Computed values

Calculations on Sb in place of one Si atom 4.2 Å below the Si-terminated TaSi2(10-12) surface with RPBE on rescaled rev-vdW-DF2 geometries (remark: the same calculation in rev-vdW-DF2 missed its lab check on pure metals) yield a ΔE for host + SbH3(g) → host with Sb in place of one Si + 3/2 H2(g) + Si(s) of 0.75 eV. With r²SCAN+rVV10 on rescaled rev-vdW-DF2 geometries, we obtain for stepped Rh(211) with one Rh atom at a depth of 4.5 Å replaced by N (N shifts off the site during geometry optimization) (remark: the same calculation in rev-vdW-DF2 missed its lab check on pure metals; the slab may have a lower magnetic state) a ΔE for host + NH3(g) → host with N in place of one Rh + 3/2 H2(g) + Rh(s) of 3.69 eV. With r2SCAN, we obtain for V at an W site in a-WN (sample mean, one value per site) (remark: not checked against measurements; a learned potential made the glass) an E_sub with μ_V and μ_W set to the bulk elements of -1.45 eV. Calculations on I in place of one Si atom in the top plane of the Si-terminated IrSi(011) surface (axes b < a < c) with BEEF-vdW on rescaled rev-vdW-DF2 geometries (remark: the same calculation in rev-vdW-DF2 missed its lab check on pure metals) yield an E_sub (I from HI(g) − ½H2(g), Si to Si(s)) of 0.19 eV. Calculations on one Cu atom filling a single Ni vacancy 2.1 Å beneath the Al/Ni-terminated (110) facet of NiAl with r²SCAN+rVV10 on rescaled rev-vdW-DF2 geometries (remark: the same calculation in rev-vdW-DF2 missed its lab check on pure metals) yield a Cu-for-Ni substitutional energy E_subst (reference states: pure solid Cu, pure ferromagnetic solid Ni) of 0.76 eV and an energy of the impurity at this site relative to the same kind of site 4.2 Å deep (negative means more stable here) of -0.07 eV. Calculations on substitutional Br at the Si site 2.1 Å below the Ru/Si-terminated CsCl-type RuSi(110) surface with RPBE on rescaled rev-vdW-DF2 geometries (remark: the same calculation in rev-vdW-DF2 missed its lab check on pure metals) yield an E_sub (Br from HBr(g) − ½H2(g), Si to Si(s)) of 5.33 eV and an energy of the impurity at this site relative to the same kind of site 4.2 Å deep (negative means more stable here) of -0.17 eV. Calculations on Mo/Si-terminated tetragonal MoSi2(110) with one Si atom 4.5 Å below the surface replaced by Al with RPBE on rescaled rev-vdW-DF2 geometries (remark: the same calculation in rev-vdW-DF2 missed its lab check on pure metals) yield a substitutional energy of Al at the Si site (μ_Al and μ_Si from the pure solids) of 0.17 eV. With BEEF-vdW on rescaled rev-vdW-DF2 geometries, we obtain for Ge substituting for one Si atom at a depth of 1.9 Å in Si-terminated PtSi(011) (c > a > b cell setting) (remark: the same calculation in rev-vdW-DF2 missed its lab check on pure metals) a substitutional energy of Ge at the Si site (μ_Ge and μ_Si from the pure solids) of 0.49 eV and an energy of the impurity at this site relative to the same kind of site 5.1 Å deep (negative means more stable here) of 0.03 eV. With rev-vdW-DF2, we obtain for Mg substituting for one Al atom at a depth of 2.3 Å in Al-terminated θ-CuAl2(001) (remark: this method missed its lab check on pure metals) a substitutional energy of Mg at the Al site (μ_Mg and μ_Al from the pure solids) of 0.17 eV and an energy of the impurity at this site relative to the same kind of site 4.7 Å deep (negative means more stable here) of 0.14 eV. With r²SCAN+rVV10 on rescaled rev-vdW-DF2 geometries, we obtain for Ga in place of one W atom 1.2 Å below the Si-terminated tetragonal WSi2(112) surface (Ga relaxes off the site) (remark: the same calculation in rev-vdW-DF2 missed its lab check on pure metals) a ΔE for host + GaH3(g) → host with Ga in place of one W + 3/2 H2(g) + W(s) of 0.90 eV and an energy of the impurity at this site relative to the same kind of site 5.1 Å deep (negative means more stable here) of -1.06 eV. With rev-vdW-DF2, we obtain for N substituting for one Si atom at a depth of 0.4 Å in Si-terminated NbSi2(10-12) (N shifts off the site during geometry optimization) (remark: this method missed its lab check on pure metals) a ΔE for host + NH3(g) → host with N in place of one Si + 3/2 H2(g) + Si(s) of 1.04 eV and an energy of the impurity at this site relative to the same kind of site 4.1 Å deep (negative means more stable here) of -1.95 eV. With rev-vdW-DF2, we obtain for a single Sn-for-Ni substitution in the outermost atomic layer of the Ni-terminated (100) facet of δ-Ni2Si (c > a > b cell setting) (remark: this method missed its lab check on pure metals; the clean slab may be magnetic) a substitution energy (Sn taken from solid α-Sn, Ni returned to ferromagnetic solid Ni) of -0.57 eV. Calculations on F in place of one Al atom in the top plane of the Al-terminated Al3Ti(110) surface (F relaxes off the site) with rev-vdW-DF2 (remark: this method missed its lab check on pure metals) yield an E_sub (F from HF(g) − ½H2(g), Al to Al(s)) of -0.57 eV and an energy of the impurity at this site relative to the same kind of site 5.4 Å deep (negative means more stable here) of -2.57 eV. With BEEF-vdW on rescaled rev-vdW-DF2 geometries, we obtain for substitutional Hf at the Ni site 0.7 Å below the Si-terminated NiSi2(111) surface (remark: the same calculation in rev-vdW-DF2 missed its lab check on pure metals) a Hf-for-Ni substitutional energy E_subst (reference states: pure solid Hf, pure ferromagnetic solid Ni) of 1.24 eV. Calculations on one Mg atom filling a single Ir vacancy 0.3 Å beneath the Al/Ir-terminated (110) facet of IrAl with BEEF-vdW on rescaled rev-vdW-DF2 geometries (remark: the same calculation in rev-vdW-DF2 missed its lab check on pure metals) yield a substitutional energy of Mg at the Ir site (μ_Mg and μ_Ir from the pure solids) of 0.39 eV and an energy of the impurity at this site relative to the same kind of site 4.4 Å deep (negative means more stable here) of -1.56 eV. With BEEF-vdW on rescaled rev-vdW-DF2 geometries, we obtain for one boron atom incorporated substitutionally on the tantalum sublattice 0.9 Å beneath the epsilon-TaN(10-11) surface terminated by nitrogen (B shifts off the site during geometry optimization) (remark: the same calculation in rev-vdW-DF2 missed its lab check on pure metals) a ΔE for host + BH3(g) → host with B in place of one Ta + 3/2 H2(g) + Ta(s) of 0.99 eV and an energy of the impurity at this site relative to the same kind of site 3.3 Å deep (negative means more stable here) of -1.68 eV. With RPBE on rescaled rev-vdW-DF2 geometries, we obtain for Ga substituting for one Al atom at a depth of 4.0 Å in Al-terminated Al3Ta(110) (remark: the same calculation in rev-vdW-DF2 missed its lab check on pure metals) a ΔE for host + GaH3(g) → host with Ga in place of one Al + 3/2 H2(g) + Al(s) of -1.06 eV. With RPBE on rescaled rev-vdW-DF2 geometries, we obtain for substitutional Cl at the Ru site 4.3 Å below the Al-terminated RuAl(100) surface (remark: the same calculation in rev-vdW-DF2 missed its lab check on pure metals) an E_sub (Cl from HCl(g) − ½H2(g), Ru to Ru(s)) of 3.90 eV. With BEEF-vdW on rescaled rev-vdW-DF2 geometries, we obtain for the Pd_Si defect in the terminating Si plane of the C54 TiSi2(111) surface (lattice constants ordered a < b < c) (remark: the same calculation in rev-vdW-DF2 missed its lab check on pure metals; the clean surface is partly reconstructed; metastable, as the impurity lies lower away from the site) a substitutional energy of Pd at the Si site (μ_Pd and μ_Si from the pure solids) of 0.25 eV and an energy of the impurity at this site relative to the same kind of site 4.4 Å deep (negative means more stable here) of -0.58 eV. With BEEF-vdW on rescaled rev-vdW-DF2 geometries, we obtain for a substitutional Ge impurity at a lattice site 5.2 Å beneath the (111) surface of Mo (remark: the same calculation in rev-vdW-DF2 missed its lab check on pure metals) a substitutional energy of Ge at the Mo site (μ_Ge and μ_Mo from the pure solids) of 0.45 eV. Calculations on W in place of one Cu atom 5.4 Å below the Cu(100) surface with r²SCAN+rVV10 on rescaled rev-vdW-DF2 geometries (remark: the same calculation in rev-vdW-DF2 missed its lab check on pure metals) yield a substitutional energy of W at the Cu site (μ_W and μ_Cu from the pure solids) of 2.21 eV. With BEEF-vdW on rescaled rev-vdW-DF2 geometries, we obtain for P in place of one Ni atom in the top plane of the ferromagnetic Ni(111) surface (remark: the same calculation in rev-vdW-DF2 missed its lab check on pure metals) a formation energy of substitutional P on the Ni site relative to PH3(g) − 3/2 H2(g) and ferromagnetic Ni(s) of -1.80 eV and an energy of the impurity at this site relative to the same kind of site 4.0 Å deep (negative means more stable here) of -0.79 eV. Calculations on one O atom filling a single Rh vacancy 0.2 Å beneath the Al/Rh-terminated (110) facet of RhAl (O shifts off the site during geometry optimization) with BEEF-vdW on rescaled rev-vdW-DF2 geometries (remark: the same calculation in rev-vdW-DF2 missed its lab check on pure metals; metastable, as the impurity lies lower away from the site) yield an E_sub (O from H2O(g) − H2(g), Rh to Rh(s)) of 1.81 eV. With r²SCAN+rVV10 on rescaled rev-vdW-DF2 geometries, we obtain for one Zn atom filling a single Si vacancy 4.9 Å beneath the Ni/Si-terminated (111) facet of NiSi (c > a > b cell setting) (remark: the same calculation in rev-vdW-DF2 missed its lab check on pure metals) a substitutional energy of Zn at the Si site (μ_Zn and μ_Si from the pure solids) of 0.65 eV. With RPBE on r²SCAN geometries, we obtain for Na at an Ti site in a-Ti42C17N41 (sample mean, one value per site) (remark: not checked against measurements; a learned potential made the glass) an E_sub with μ_Na and μ_Ti set to the bulk elements of 3.56 eV. With rev-vdW-DF2, we obtain for Cu in place of one Al atom 2.1 Å below the Al/Co-terminated CoAl(110) surface (remark: this method missed its lab check on pure metals) a substitutional energy of Cu at the Al site (μ_Cu and μ_Al from the pure solids) of 1.86 eV and an energy of the impurity at this site relative to the same kind of site 4.1 Å deep (negative means more stable here) of 0.06 eV. Calculations on Zr substituting for one Si atom at a depth of 6.1 Å in Si-terminated CoSi2(111) with RPBE on rescaled rev-vdW-DF2 geometries (remark: the same calculation in rev-vdW-DF2 missed its lab check on pure metals; the thin clean slab is slightly more stable with its upper planes slid) yield a substitutional energy of Zr at the Si site (μ_Zr and μ_Si from the pure solids) of 0.50 eV. Calculations on N in place of one Al atom 4.7 Å below the Al(111) surface (N relaxes off the site) with BEEF-vdW on rescaled rev-vdW-DF2 geometries (remark: the same calculation in rev-vdW-DF2 missed its lab check on pure metals) yield a ΔE for host + NH3(g) → host with N in place of one Al + 3/2 H2(g) + Al(s) of 1.21 eV. Calculations on a substitutional F impurity at a lattice site 3.0 Å beneath the (10-10) surface of Ru with RPBE on rescaled rev-vdW-DF2 geometries (remark: the same calculation in rev-vdW-DF2 missed its lab check on pure metals) yield an E_sub (F from HF(g) − ½H2(g), Ru to Ru(s)) of 4.66 eV and an energy of the impurity at this site relative to the same kind of site 4.6 Å deep (negative means more stable here) of 0.02 eV. Calculations on Ni substituting for one Si atom at a depth of 4.2 Å in Si-terminated RhSi(011) (MnP structure) (c > a > b cell setting) with r²SCAN+rVV10 on rescaled rev-vdW-DF2 geometries (remark: the same calculation in rev-vdW-DF2 missed its lab check on pure metals) yield a substitutional incorporation energy of Ni from its ferromagnetic elemental solid, with the displaced Si placed in solid Si of 2.88 eV. Calculations on substitutional Cl at the Si site 2.1 Å below the Sc-terminated ScSi(010) surface (axes c < a < b) with BEEF-vdW on rescaled rev-vdW-DF2 geometries (remark: the same calculation in rev-vdW-DF2 missed its lab check on pure metals; run without spin, though it may be magnetic) yield an E_sub (Cl from HCl(g) − ½H2(g), Si to Si(s)) of 0.88 eV. With rev-vdW-DF2, we obtain for one Nb atom filling a single Sc vacancy 4.9 Å beneath the Al/Sc-terminated (111) facet of Al3Sc (remark: this method missed its lab check on pure metals) a substitutional energy of Nb at the Sc site (μ_Nb and μ_Sc from the pure solids) of 0.60 eV.